1. GaNaO2 (R-3m): r2SCAN optical dielectric constant calculated with r2SCAN 3.29
2. MnO6Sr2Ti (P4/mmm): r2SCAN formation energy from the elements -3.04 eV/atom
3. As2OSr4 (001) surface (I4/mmm): r²SCAN+rVV10 surface formation energy 0.66 J/m^2
4. Ir5Na2Si5Th2 (P4/nmm): r²SCAN+rVV10 crystal density 10.08 g/cm³, energy relative to competing phases 13 meV per atom, atomisation energy per atom 6.43 eV/atom, density of states at the Fermi energy 0.41 per eV per atom
5. Ca2Nb2O7 (Fd-3m), (111) surface: r2SCAN (remark: may be polar) surface formation energy 1.86 J/m^2
6. Ga8Pd3Tb3 (Immm): r2SCAN formation energy from the elements -0.79 eV/atom
7. InGa3As4 (P-43m): DD-RSH-CAM with spin-orbit coupling calculated bandgap difference (lowest direct − fundamental, DD-RSH-CAM) 0.00 eV
8. Li2Hf4Te9 (P321): r²SCAN+rVV10 calculated band gap E_g 0.13 eV
9. As6HgSi3Zn2 (210) surface (Pna21): r2SCAN (remark: may be polar) surface formation energy 0.60 J/m^2
10. Na2O8Sr7 (0001) surface (P-3m1): band alignment in G0W0 (on r²SCAN's bands) IP (G0W0, most stable surface) 3.97 eV, EA (G0W0) -1.74 eV
11. HfO8Zr3 (P-1): HSE06 calculated band gap E_g 5.28 eV
12. Gd15TiO24 (R-3): HSE06 calculated direct band gap 2.48 eV, bandgap calculated with spin–orbit coupling (SOC) 2.38 eV
13. Ag2BaS3SeSi (Cm): r²SCAN+rVV10 total magnetic moment per atom 0.00 μ_B/atom
14. Be3HMg2O13P3 (Ccc2): r2SCAN formation energy from the elements -2.64 eV/atom
15. B4Cr2V (Immm), ISPIN = 1: r2SCAN cell volume per atom 8.0 A^3/atom
16. Bi3IO4 (Pna21): HSE06 calculated direct band gap 3.69 eV, bandgap calculated with spin–orbit coupling (SOC) 3.12 eV
17. AuPbSc (F-43m): r²SCANh calculated band gap E_g 0.43 eV
18. Al17Au18S36Tl (P-3m1): B3LYP cell volume per atom 20.7 A^3/atom
19. tetragonal O3SrTi (310) surface (I4/mcm): r2SCAN surface formation energy 1.23 J/m^2
20. Ag4CuGe8Na19Se28 (P1): HSEsol crystal density 4.11 g/cm³
21. BNZr4 (C2/m): r2SCAN cell volume per atom 16.8 A^3/atom
22. La2O4S5ThZn4 (I-4m2): r2SCAN cell volume per atom 19.8 A^3/atom
23. CaTi5O11 (Pnma): HSE06 calculated band gap E_g 4.17 eV
24. LiMoIn26P26 (R3m): r²SCAN+rVV10 total magnetic moment per atom 0.00 μ_B/atom